{"compound": "ScPd2In4", "space_group": "P4/mmm", "method": "r²SCAN", "computed E_g [eV]": 0.00}
{"compound": "TlVF4", "space_group": "P21/m", "method": "HSE06", "computed E_g [eV]": 3.53}
{"compound": "Cs5BiO4F2", "space_group": "Amm2, no. 38", "method": "HSE06", "computed E_g [eV]": 3.73}
{"compound": "CrV2S4", "space_group": "C2/m, no. 12", "method": "HSE06", "computed E_g [eV]": 0.92}